First-principles data

Experiment gives unstrained C1 Si1 (cubic, F-43m) a smallest direct gap of 6.0 eV (300 K). When C1 Si1 in P6_3mc, hexagonal ((0001) plane strained biaxially by -0.5%) is calculated with PBEsol, the calculated smallest valence-to-conduction band gap at the same k-point is 2.961 eV.
We ran PET-OMAD-S (machine-learned potential) on Hf1 N4 Nb2 Ta1 in P2/m, monoclinic and found that its average volume per atom is 10.7 A^3/atom.